Simulation summary

LDA (VWN) predicts that AlAgPtMo [No. 216] has a theoretical band gap of 0.0 eV.
B3LYP gives BaGe3Te4 [No. 6] ((100)-plane biaxial strain: +0.75%) a theoretical band gap of 1.4 eV.
DFT-PBEsol gives Be4KAs2P [No. 166] (using the RbBe4As2P cell parameters) a theoretical band gap of 0.0 eV.
PBEsol+D3(BJ) predicts that Sn2S3Se [P3m1] has a theoretical band gap of 0.7 eV.
DSH predicts that tetragonal scheelite BVO ((001)-plane biaxial strain: +1.6%) has a theoretical band gap of 4.1 eV.
B1WC gives cubic mercury telluride [No. 216] ((110)-plane biaxial strain: -1%) (remark: doubtful: the k-mesh, or the interpolation on it, may be too coarse) a theoretical band gap of 0.3 eV. In experiments on unstrained HgTe (F-43m), the band gap is 0.0 eV (300 K).
TASK predicts that ordered CdSe0.25Te0.75 [No. 156] has a theoretical band gap of 1.6 eV.
DFT-HSE06 predicts that Heusler InFeCo2 [No. 225] has a theoretical band gap of 0.0 eV.